1. Sc4InSiC2 (P-6m2), on the lattice of Sc4InGeC2: r²SCAN+SOC theoretical band gap 0.00 eV
2. Ca₂In₂O₅ (No. 121): HSE06 theoretical band gap 2.78 eV
3. InMnGaF6 (P312): HSE06 (remark: doubtful: two programs disagree under PBEsol) theoretical band gap 4.53 eV
4. Rb₂PdAsP (No. 11): DSH (remark: doubtful: the k-points may have missed a band edge, or a crossing of bands) theoretical band gap 2.09 eV